First-principles data

Calculations on the gas-phase ligand-exchange reaction Si(CH2CH3)(CH3)3 + Zn(C2H5)2 → Si(CH2CH3)2(CH3)2 + Zn(C2H5)(CH3) with ωB97M-V//ωB97X-D3(BJ) (remark: not checked against measurements) yield an activation enthalpy at 298 K (from separated reactants, singlet path) of 200.8 kJ/mol.
Calculations on the gas-phase protolysis Ti(CH3)2Cp2 + CH3OH → Ti(CH3O)(CH3)2Cp + CpH with ωB97M-V//ωB97X-D3(BJ) (remark: this method missed its lab check on activation energies; part of the path wasn't followed, so the barrier may be higher) yield an activation enthalpy at 298 K (from separated reactants, singlet path) of 80.4 kJ/mol.